{"formula": "a-Ga2O3", "case": "O atom (of a hydroxyl; neighbours Ga at 1.94 Å (which has 5 O), Ga at 1.97 Å (5 O); H at 0.968 Å; 0.97 Å from the defect) at interstitial H (charge +1; as a hydroxyl; nearest metals Ga at 2.4 Å, Ga at 2.5 Å, Ga at 3.0 Å, Ga at 3.3 Å and Ga at 3.4 Å), spectral broadening 1 eV, measured ZnO peak used as the energy calibration standard", "xc": "LAK with a full core hole on r2SCAN geometries", "remark": "not checked against measurements; a learned potential made the glass", "maximum cross section σ_max of the sole O K-edge absorption peak [Mb]": 1.46}
{"formula": "amorphous HfO2 layer between (001)-oriented TiN electrodes with an additional 5.2 oxygen atoms per square nanometre", "case": "O atom (bonded to 1 Ti at 1.80 Å and 2 Hf at 2.10 to 2.50 Å; 2.8 Å from the defect's centre; 1.9 Å into the amorphous HfO2 from the electrode's outer plane) at O on N's site (in the electrode's outer plane) in a stack", "xc": "r2SCAN ΔSCF", "remark": "atoms' shifts narrowly missed their lab check; one small model of the interface; the stack has a lower, rebuilt form; the oxide's binding energies are probably too high", "XPS binding energy of O 1s with respect to the Fermi level, calibrated to a single experimental line [eV]": 529.74}
{"formula": "surface of dried amorphous SiO2, with exposed Si atoms under strain and 1.4 free OH per square nanometre", "case": "C atom (in C2H5; bonded to 3 H and C) of reacted GaEt3 (split into C4H10Ga (on O) and C2H5 (on Si)), θ = 0.69 nm⁻²", "xc": "PBEsol ΔSCF on r2SCAN+rVV10 geometries", "remark": "its lab check passed, but had no case like this; one small patch, and a learned potential made the glass; the surface is metastable, as it has a lower form; other products may be lower", "EB(C 1s) (adsorbate-free surface E_vac = 0, calibrated to one experimental line) [eV]": 290.87}
{"formula": "amorphous silicon oxycarbide with 9% C and no H (modelled as Si42C10O64)", "case": "one triplet O2 molecule, at one cell's bottleneck, in a ring of 7 Si and 7 O atoms, centred 2.36 Å from the nearest atom of the undisturbed glass, closest contact O to O 2.48 Å", "xc": "PBE0-D3(BJ) on r2SCAN+rVV10 geometries", "remark": "not checked against measurements; the glass is a bond-switching model; the search can miss sites where the gas takes an electron or reacts", "percolation barrier for permeation through the glass, measured from the free gas [eV]": 0.67, "overall diffusion barrier along the optimal minimum-energy path (MEP) through the glass, referenced to the lowest-energy site [eV]": 0.89}
{"formula": "surface reaction Ti(NH)Cl4* + H* ⟶ Ti(NH)Cl3* + HCl* on the N/Ti-terminated TiN(100) slab", "xc": "rev-vdW-DF2", "remark": "this method missed its lab check; only an estimate, as no saddle converged; a reactant or product has no intact minimum", "transition-state energy relative to the separately adsorbed reactants [eV]": 1.42}
{"formula": "a stack of monoclinic HfO2(001) on amorphous SiO2", "case": "interface 1", "xc": "r2SCAN", "remark": "one small model of the interface; the same calculation in HSE06 missed its lab check", "valence band offset (VBM of monoclinic HfO2 less that of amorphous SiO2) [eV]": 0.45, "conduction band offset (CBM of amorphous SiO2 less that of monoclinic HfO2) [eV]": 1.33}
{"formula": "(2×1)-reconstructed Si(100) surface with each dimer capped by one OH and one H and all OH on the same side of the row", "case": "band of the bend of OH bonded to Si (mixed with the motion of the slab's own bonds; 4 modes per cell), 1.2 nm² supercell", "xc": "PBEsol", "intensity-weighted band centre (harmonic) [cm-1]": 890}
{"formula": "NiBe", "sg": "Pm-3m", "xc": "PBEsol + Boltzmann transport", "remark": "the same calculation in r2SCAN missed its lab check; the lattice has imaginary phonons at 295 K in one or more functionals", "ρph(373 K) [μΩ-cm]": 8.36, "ρph(673 K) [μΩ-cm]": 15.0}
{"formula": "clean monoclinic HfO2(-111) substrate after Si2Cl6 adsorption", "case": "coverage 0.76 per nm², reacted: split into Si2Cl4 (on Hf and O) and 2 × Cl (on Hf), 2 Si-Cl bonds opened", "xc": "ωB97M-V//r2SCAN+rVV10", "remark": "not checked against measurements; other products may be lower", "reactive adsorption energy from the gas (negative if exothermic) [eV]": -4.47}
{"formula": "low-density a-InGaZnO4 (5.24 g/cm³) with interstitial H", "case": "charge state -1, OH group bound to Ga (2.02 Å) and In (2.18 Å) through O, H···O distance to the next O 1.64 Å", "xc": "r2SCAN", "remark": "a learned potential made the glass; this method's wavenumbers just missed their lab check", "ν_O-H (harmonic) [cm-1]": 2989, "oxygen–hydrogen bond length [Å]": 1.002, "Bader charge of the hydrogen atom [e]": 0.62}
{"formula": "gaseous singlet Co(Si(OSiH3)3)(CH3)Cp(CO)", "xc": "ωB97X-D3(BJ)", "remark": "a species has a lower, rearranged form; a species is a high-lying singlet, not what would really form", "dipole moment [D]": 2.98}
{"formula": "reaction AlF* → Al* + F* on the Al/Ni-terminated NiAl(110) surface", "xc": "RPBE//rev-vdW-DF2", "remark": "this method puts whole depositions too far uphill", "energy change of the surface reaction, each species adsorbed on its own [eV]": 1.43}
{"formula": "clean Ru(0001) surface", "case": "Si atom (in SiH; bonded to H, and to 3 Ru of the surface) of reacted SiH3 (split into SiH (on Ru) and 2 × H (on Ru)), θ = 0.99 nm⁻²", "xc": "PBEsol ΔSCF on r2SCAN+rVV10 geometries", "remark": "its lab check passed, but had no case like this; other products may be lower", "Fermi-referenced Si 2p3/2 XPS binding energy calibrated to a single measured peak [eV]": 99.00}
{"formula": "gaseous InMe2(nBu)⁻", "case": "doublet, anion of: butyldimethylindium", "xc": "ωB97X-D3(BJ)", "minimum In–C distance between central atom and ligand [Å]": 2.230, "longest center-to-ligand In–C distance [Å]": 2.238, "smallest angle between two In–C bonds at the same In atom [deg]": 107, "maximum C–In–C valence angle [deg]": 111}
{"formula": "gaseous MnBr(CO)5", "xc": "PBE0-D3(BJ)", "Mn-Br bond length (central atom to ligand) [Å]": 2.494, "minimum Mn-C distance from the central atom to a ligand [Å]": 1.797, "maximum centre–ligand Mn–C bond distance [Å]": 1.856, "partial charge on the central Mn from IAO population analysis [e]": 0.46, "net atomic charge of the central manganese atom by Bader partitioning [e]": 1.03}
{"formula": "a-In–Ga–Zn–O with cation ratio In:Ga:Zn = 4:2:3", "case": "Ga atom (bonded to 4 O; 3.25 Å from the defect) at interstitial H (charge +1; as a hydroxyl; nearest metals Zn at 2.4 Å, Zn at 2.5 Å, Ga at 2.6 Å, In at 2.7 Å and In at 2.8 Å)", "xc": "LAK on r2SCAN geometries", "remark": "such values missed their lab check; a learned potential made the glass; the sign means little, as η is near 1", "nuclear quadrupole coupling constant C_Q of ⁷¹Ga [MHz]": -22.6}
{"formula": "CuAu-I Ga0.5Al0.5As", "case": "Ba_Ga defect, ordered alloy", "xc": "r2SCAN", "shortest Ba–As bond length, q = 0 [Å]": 2.96, "displacement of Ba from the lattice site in charge state 0 [Å]": 0.86, "shortest Ba–As bond length, q = -1 [Å]": 2.99, "displacement of Ba from the lattice site in charge state -1 [Å]": 0.67}
{"formula": "adsorbate-free Cu(111) against model SiOCH (methylated a-SiO2, 2.8 Si-bound CH3 and 1.4 OH per square nanometre)", "case": "initial uptake of bis(cyclopentadienyl)cobalt after the inhibitor bis(dimethylamino)dimethylsilane (100 Pa; a full layer wherever it stays), partial pressure of the precursor: 10 Pa", "xc": "transition-state theory on rev-vdW-DF2//r2SCAN+rVV10 (no better than guessing on published processes)", "remark": "this method missed its lab check on sticking probabilities; first steps on ideal surfaces, not a film's selectivity; one patch of a glass that a learned potential made; the slab may have a lower form; this approach missed its lab check on selectivity; uptake on Cu(111) may be too high; uptake on SiOCH is rough", "log10 of the Cu(111)/SiOCH uptake rate ratio at 150 °C": 14.7, "log10 of the Cu(111)/SiOCH uptake rate ratio at 250 °C": 11.6, "log10 of the Cu(111)/SiOCH uptake rate ratio at 350 °C": 9.6}
{"formula": "cubic tungsten", "sg": "#229", "case": "[001] step on the (110) surface, vicinal model: unreconstructed (750), single-height steps, terrace width = 13.4 Å", "xc": "LDA on rescaled PBEsol geometries", "remark": "such dipoles came out smaller than the few measured ones", "step-edge dipole p_step per unit cell along the step (positive if the work function drops) [D]": 0.261}
{"formula": "free-standing (111) slab of polar orthorhombic (Pca21) Hf0.5Zr0.5O2 with 3 cation layers", "case": "polar along c, Hf and Zr ordered in alternate layers, after adsorption of 4 H2O on each face of the 45 Å² cell", "xc": "r2SCAN+rVV10", "remark": "not checked against measurements; includes the effect of the field from its faces' net charge", "surface excess energy per unit area relative to the parent crystal and gaseous H2O at 0 K, averaged over both sides [J/m2]": -0.243, "energy with respect to the bulk monoclinic (P21/c) phase and isolated H2O at 0 K [meV per cation]": -76.1}
{"formula": "a-In–Ga–Zn–O with cation ratio In:Ga:Zn = 1:1:2", "case": "In atom (neighbours O at 2.11, 2.12, 2.13, 2.16 and 2.21 Å; nearest metal Zn at 3.06 Å; 3.95 Å from the defect) at an O vacancy (charge +1; the missing O was bonded to 1 In and 2 Zn; nearest metals Zn at 1.7 Å, Zn at 2.2 Å, In at 2.2 Å, Zn at 2.8 Å and In at 3.2 Å)", "xc": "LAK on r2SCAN geometries", "remark": "not checked against measurements; a learned potential made the glass; it may ionize in a larger cell; the isotropic part lacks core polarization; this form is never the stable one in HSE06", "isotropic hyperfine constant A_iso of ¹¹⁵In [MHz]": 90.0, "smallest-magnitude eigenvalue of the In-115 hyperfine matrix [MHz]": 90.0, "¹¹⁵In A-tensor principal value (middle by absolute value) [MHz]": 90.0, "¹¹⁵In A-tensor principal value (largest by absolute value) [MHz]": 92.0}
{"formula": "gas-phase reaction MoOCl4 + NH3 → MoOCl3(NH2) + HCl", "xc": "PBE0-D3(BJ)//ωB97M-V", "remark": "not checked against measurements; the barrier from the reactants' complex may be much higher", "ΔH^‡ at 298 K for one step, referenced to isolated reactants [kJ mol⁻¹]": 56.2}
{"formula": "germanium-I", "case": "Ti_Ge defect, spin magnetic moments of 0 and 1 μB in charge states 0 and -1, respectively", "xc": "HISS", "remark": "this method missed its lab check", "charge-state transition level (0/1−) referenced to the VBM [eV]": 0.31, "charge-state transition level (0/1−) under the CBM [eV]": 0.76, "measured": "Ge (Fd-3m): defect level above the valence band = 0.028 eV (for Ti, single acceptor, 0/-, substitutional, corrected for Poole-Frenkel effect, DLTS), defect level above the valence band = 0.028 eV (for Ti, single acceptor 0/-, substitutional, corrected for Poole-Frenkel effect, DLTS)"}
{"formula": "a-In–Ga–Zn–O with cation ratio In:Ga:Zn = 2:2:1", "case": "Zn atom (bonded to 4 O; 3.61 Å from the defect) at interstitial H (charge -1; as a hydroxyl; nearest metals Ga at 2.3 Å, In at 2.4 Å, In at 2.4 Å, Zn at 2.5 Å and Ga at 2.5 Å)", "xc": "HSE06 on r2SCAN geometries", "remark": "such values missed their lab check; a learned potential made the glass; it may ionize in a larger cell; metals trap two of the electrons, and in HSE06 such forms are almost never as stable as charge +1", "⁶⁷Zn quadrupolar coupling constant C_Q [MHz]": 12.3}
{"formula": "scandium and tantalum co-doped tetragonal-phase Hf0.5Zr0.5O2 (P42/nmc), at 6.25% and 6.25% of cation sites, respectively", "case": "0 GPa, Hf14Zr14Sc2Ta2O64 quasirandom supercell, single configuration", "xc": "LDA", "remark": "not checked against measurements", "tr(ε∞)/3": 5.44}
{"formula": "electron-impact cracking of SnF2I gas to SnF2⁺ + I + 2e⁻", "xc": "CCSD(T)//ωB97X-D3(BJ)", "remark": "not checked against measurements", "minimum energy thermochemically required for the reaction at 0 K [eV]": 11.60}
{"formula": "Ta in place of Hf paired with N in place of O at the 180° domain wall on (010) in polar orthorhombic (Pca21) Hf0.5Zr0.5O2", "case": "tetragonal distortion pattern retained, polar layers in registry, alternating cation planes along [001], q = 0, defect pair at fractional coordinates (0, 0, 0) and (0.25, -0.25, 0.25) of the nonpolar parent, 3-coordinate O site, 53 Å² of wall per pair, wall migration without oxygen leaving its cation tetrahedron", "xc": "r2SCAN on r2SCAN+rVV10 geometries", "remark": "not checked against measurements; the wall slides freely from some places", "overall DW propagation barrier across the defect site (easier direction) [eV]": 0.287, "overall energy barrier for the domain wall to pass the defect, harder direction [eV]": 0.685}
{"formula": "electron-attachment-induced fragmentation of vapor-phase CoHCl2 into CoCl2⁻ and neutral H", "xc": "CCSD(T)//ωB97X-D3(BJ)", "remark": "not checked against measurements; spin-contaminated", "minimum energy thermochemically required for the reaction at 0 K [eV]": -1.24}
{"formula": "Ir(111) with one fcc-bound O atom per four top-layer Ir atoms (2×2 periodicity)", "case": "O atom (bonded to C and Mo) of intact adsorbed Mo(CO)6, θ = 0.98 nm⁻²", "xc": "RPBE ΔSCF on r2SCAN+rVV10 geometries", "remark": "not checked against measurements; partly dissociated, with a bond stretched by over 18%; at best metastable, as a reacted form is lower; a bond of the surface opens", "core-level shift (CLS) of O 1s, after addition of the surface's pre-adsorption work function, with respect to O bound to C in the free hexacarbonylmolybdenum(0) molecule [eV]": -1.55}
{"formula": "4H-silicon carbide", "sg": "#186", "case": "Ni_Si defect, site 2b, first coordination shell 4 × C, average site–C distance 1.89 Å", "xc": "HSE06", "remark": "this method missed its lab check on levels", "zero-phonon line energy E_ZPL for capture of a hole by the defect with charge -2 [eV]": 2.28, "structural relaxation energy after a defect of charge -2 captures a hole [eV]": 0.30, "average vibrational quantum for hole capture by a center of charge -2 [meV]": 91, "lower limit of the Huang-Rhys parameter for hole capture at q = -2": 3.2, "classical hole capture barrier from the configuration coordinate diagram (initial charge -2) [eV]": 3.30, "peak photon energy emitted if hole capture by the -2 charge state is radiative [eV]": 1.98}
{"formula": "SiH3 on Si-terminated tetragonal MoSi2(112) with 14.5 preadsorbed F atoms per nm²", "case": "1.24 nm² surface supercell", "xc": "RPBE//rev-vdW-DF2", "remark": "the same calculation in rev-vdW-DF2 missed its lab check on clean surfaces; the surface itself rearranges; the layer rearranges into a higher form than its reference, and a lower one may exist; an adsorbed state may be short-lived; the layer has a lower arrangement that the search missed; may include a further rebuilding of the surface", "formation energy ΔEf with respect to gaseous SiH4 and H2 [eV]": 0.94, "adsorption energy relative to that on the clean surface (positive = destabilized) [eV]": 1.46}
{"formula": "orthorhombic tantalum(V) nitride", "case": "Cu_i defect, using elemental reference phases for the atomic chemical potentials", "xc": "HSE06", "remark": "a lower state may be missing; not checked against measurements", "formation energy ΔEf with the Fermi level at the center of the bandgap [eV]": 0.17, "energetically most favorable charge state, Fermi level halfway between VBM and CBM [e]": 1, "defect formation energy at the valence band maximum (q = +3) [eV]": -1.63, "defect formation energy at the valence band maximum (q = +2) [eV]": -1.52, "defect formation energy at the valence band maximum (q = +1) [eV]": -0.96}